G0W0@r2SCAN run on monoclinic Ba3Sr5Si16 (Pm), start: r²SCAN finished: lowest direct QP gap from one-shot GW starting from r2SCAN = 1.53 eV, minimum direct gap minus fundamental gap from G0W0 on top of r2SCAN = 0.15 eV